Calculated properties

- gas-phase reaction Ta(SiCl3)Cl4 → TaCl4 + SiCl3: a collision-limit estimate on ωB97M(2)//PBE0-D3(BJ) (remark: not checked against measurements) log10(k∞,max/s⁻¹) at 200 °C -2.0, log10(k∞,max/s⁻¹) at 300 °C 1.8
- gas-phase reaction [La(OMe)3]2 → 2 La(OMe)3: a collision-limit estimate on PBE0-D3(BJ) (remark: not checked against measurements) log10(k∞,max/s⁻¹) at 200 °C -2.9, log10(k∞,max/s⁻¹) at 300 °C 0.9
- gas-phase reaction Cu(NEtMe) → Cu + NEtMe: a collision-limit estimate on CCSD(T)//PBE0-D3(BJ) (remark: not checked against measurements; the program warned about an electronic state) log10(k∞,max/s⁻¹) at 200 °C -6.9, log10(k∞,max/s⁻¹) at 300 °C -2.9, log10(k∞,max/s⁻¹) at 400 °C 0.0
- gas-phase reaction W(CO)5(CNMe) → W(CO)4(CNMe) + CO, CNMe: methyl isocyanide: a collision-limit estimate on ωB97M(2)//PBE0-D3(BJ) (remark: not checked against measurements) log10(k∞,max/s⁻¹) at 200 °C -2.6, log10(k∞,max/s⁻¹) at 300 °C 1.1, log10(k∞,max/s⁻¹) at 400 °C 3.7
- the gas-phase reaction CuH → Cu + H: a collision-limit estimate on CCSD(T)//PBE0-D3(BJ) (remark: not checked against measurements; the program warned about an electronic state) log10(k∞,max/s⁻¹) at 200 °C -15.5, log10(k∞,max/s⁻¹) at 300 °C -10.2, log10(k∞,max/s⁻¹) at 400 °C -6.4
- gas-phase reaction Ir(C5Me5)(chd) → Ir(C5Me5) + chd, chd: 1,3-cyclohexadiene: a collision-limit estimate on ωB97M(2)//PBE0-D3(BJ) (remark: not checked against measurements) log10(k∞,max/s⁻¹) at 200 °C -32.7, log10(k∞,max/s⁻¹) at 300 °C -23.3, log10(k∞,max/s⁻¹) at 400 °C -16.7
- gas-phase reaction Mg(OAc)2 → Mg(OAc) + OAc: a collision-limit estimate on ωB97M-V//PBE0-D3(BJ) (remark: not checked against measurements) log10(k∞,max/s⁻¹) at 200 °C -41.4, log10(k∞,max/s⁻¹) at 300 °C -30.7, log10(k∞,max/s⁻¹) at 400 °C -23.2
- gas-phase reaction Pt(PF3)2 → Pt(PF3) + PF3: a collision-limit estimate on r2SCAN-D4//PBE0-D3(BJ) (remark: not checked against measurements) log10(k∞,max/s⁻¹) at 200 °C -3.9, log10(k∞,max/s⁻¹) at 300 °C -0.1
- the gas-phase reaction MnCp(CO)2(CNMe) → MnCp(CO)(CNMe) + CO, CNMe: methyl isocyanide: a collision-limit estimate on CCSD(T)//PBE0-D3(BJ) (remark: not checked against measurements) log10(k∞,max/s⁻¹) at 300 °C -0.1, log10(k∞,max/s⁻¹) at 400 °C 2.8
- gas-phase reaction TaF5(NMe3) → TaF5 + NMe3: a collision-limit estimate on CCSD(T)//PBE0-D3(BJ) (remark: not checked against measurements) log10(k∞,max/s⁻¹) at 200 °C 1.9
- gas-phase reaction Cr(CO)5(NCMe) → Cr(CO)4(NCMe) + CO, NCMe: acetonitrile: a collision-limit estimate on CCSD(T)//PBE0-D3(BJ) (remark: not checked against measurements; the program warned about an electronic state) log10(k∞,max/s⁻¹) at 200 °C 1.6, log10(k∞,max/s⁻¹) at 300 °C 4.6, log10(k∞,max/s⁻¹) at 400 °C 6.6
- gas-phase reaction [BMe2(OAc)]2 → 2 BMe2(OAc): a collision-limit estimate on r2SCAN-D4//PBE0-D3(BJ) (remark: not checked against measurements) log10(k∞,max/s⁻¹) at 200 °C 12.9
- gas-phase reaction Cu(nacnac)(CNMe) → Cu(nacnac) + CNMe, CNMe: methyl isocyanide, nacnac: N,N'-dimethyl-2,4-pentanediiminato: a collision-limit estimate on CCSD(T)//PBE0-D3(BJ) (remark: not checked against measurements) log10(k∞,max/s⁻¹) at 200 °C 2.1
- the gas-phase reaction LaCp2(SH) → LaCp2 + SH: a collision-limit estimate on r2SCAN-D4//PBE0-D3(BJ) (remark: not checked against measurements) log10(k∞,max/s⁻¹) at 200 °C -24.8, log10(k∞,max/s⁻¹) at 300 °C -17.4, log10(k∞,max/s⁻¹) at 400 °C -12.2
- gas-phase reaction Sr(Me-amd)2 → Sr(Me-amd) + Me-amd, Me-amd: N,N'-dimethylacetamidinato: a collision-limit estimate on r2SCAN-D4//PBE0-D3(BJ) (remark: not checked against measurements) log10(k∞,max/s⁻¹) at 200 °C -20.5, log10(k∞,max/s⁻¹) at 300 °C -13.3, log10(k∞,max/s⁻¹) at 400 °C -8.3
- gas-phase reaction RuCl → Ru + Cl: a collision-limit estimate on CCSD(T)//PBE0-D3(BJ) (remark: not checked against measurements; spin-orbit coupling is treated only roughly; the program warned about an electronic state) log10(k∞,max/s⁻¹) at 200 °C -22.4, log10(k∞,max/s⁻¹) at 300 °C -15.8, log10(k∞,max/s⁻¹) at 400 °C -11.3
- gas-phase reaction TaCl4(Me-amd) → TaCl3(Me-amd) + Cl, Me-amd: N,N'-dimethylacetamidinato: a collision-limit estimate on CCSD(T)//PBE0-D3(BJ) (remark: not checked against measurements) log10(k∞,max/s⁻¹) at 200 °C -23.4, log10(k∞,max/s⁻¹) at 300 °C -16.3, log10(k∞,max/s⁻¹) at 400 °C -11.3
- gas-phase reaction Sc(iPr)3 → Sc(iPr)2 + iPr: a collision-limit estimate on PBE0-D3(BJ) (remark: not checked against measurements) log10(k∞,max/s⁻¹) at 400 °C 0.1
- gas-phase reaction Cu(EtCp) → Cu + EtCp: a collision-limit estimate on CCSD(T)//PBE0-D3(BJ) (remark: not checked against measurements; the program warned about an electronic state) log10(k∞,max/s⁻¹) at 200 °C -11.0, log10(k∞,max/s⁻¹) at 300 °C -6.2, log10(k∞,max/s⁻¹) at 400 °C -2.8
- the gas-phase reaction Hf(NH2)(OMe)3 → Hf(OMe)3 + NH2: a collision-limit estimate on r2SCAN-D4//PBE0-D3(BJ) (remark: not checked against measurements) log10(k∞,max/s⁻¹) at 200 °C -26.6, log10(k∞,max/s⁻¹) at 300 °C -18.7, log10(k∞,max/s⁻¹) at 400 °C -13.3
- the gas-phase reaction InMe2(GeH3) → InMe2 + GeH3: a collision-limit estimate on PBE0-D3(BJ) (remark: not checked against measurements) log10(k∞,max/s⁻¹) at 200 °C -10.0, log10(k∞,max/s⁻¹) at 300 °C -5.2, log10(k∞,max/s⁻¹) at 400 °C -1.8
- the gas-phase reaction Rh(Me-amd)(CO)2 → Rh(Me-amd)(CO) + CO, Me-amd: N,N'-dimethylacetamidinato: a collision-limit estimate on ωB97M-V//PBE0-D3(BJ) (remark: not checked against measurements) log10(k∞,max/s⁻¹) at 300 °C 0.4
- gas-phase reaction MoCl4(NCMe)2 → MoCl3(NCMe)2 + Cl, NCMe: acetonitrile: a collision-limit estimate on ωB97M-V//PBE0-D3(BJ) (remark: not checked against measurements; a ground state's spin is unsure) log10(k∞,max/s⁻¹) at 200 °C -12.3, log10(k∞,max/s⁻¹) at 300 °C -7.2, log10(k∞,max/s⁻¹) at 400 °C -3.5
- gas-phase reaction InMeF2 → InF2 + Me: a collision-limit estimate on ωB97M-V//PBE0-D3(BJ) (remark: not checked against measurements) log10(k∞,max/s⁻¹) at 200 °C -12.2, log10(k∞,max/s⁻¹) at 300 °C -6.9, log10(k∞,max/s⁻¹) at 400 °C -3.3